Computed values

[r²SCAN on r²SCAN+rVV10 geometries] hydroxylated monoclinic HfO2(-111), with 2.3 terminal OH and 2.3 bridging OH per nm², C atom (in C5CrO5; bonded to O and Cr; C-O 1.14 Å, C-Cr 1.93 Å; one of 4 alike) of the adsorbed product of the step Cr(CO)6 → Cr(CO)5* + CO, coverage 0.76 per nm² (remark: the product may have lower forms; less sure, as electrons probably drifted into a level that the hole pulls down): Bader charge of C with the core hole (hole charge included) = 0.43 e, screening electrons gained by the adsorbate with the core hole (Bader count, which overstates charge transfer) = 0.15
[rev-vdW-DF2] solid V(C9H18N)4 (C9H18N has SMILES CC(C)(C)C(=[N-])C(C)(C)C), molecular crystal, space group Pnna, 4 formula units per primitive cell: mean V–N bond distance = 1.821 angstrom, minimum intermolecular H–H distance = 2.07 angstrom, shortest non-bonded C...H distance between molecules = 2.88 angstrom, minimum intermolecular C–C distance = 3.74 angstrom